DFT results

- Ge1 O6 Pt2 (C2/m), electrons as charge carriers: r2SCAN + spin-orbit coupling maximum S²σ/τ at room temperature 6.9 ×10¹⁰ W/(m K² s), maximum S²σ/τ at 600 K 23 ×10¹⁰ W/(m K² s), maximum S²σ/τ at 900 K 41 ×10¹⁰ W/(m K² s)